Computed values

Within r²SCAN+rVV10, a W atom (in F5W; bonded to 5 F, and to O of the surface) of the adsorbed product of the step O-H* + WF6 → O-WF5* + HF on α-quartz SiO2(10-10) with 7.6 vicinal OH/nm² (surface coverage 0.76 nm⁻²) (remark: the product may have lower forms) is found to have a shortest W–F bond of 1.84 Å, a longest W-F bond distance of 1.88 Å, a length of the W-O bond to the substrate of 1.84 Å and a perpendicular height above the outermost heavy atom of the adsorbate-free substrate of 1.8 Å.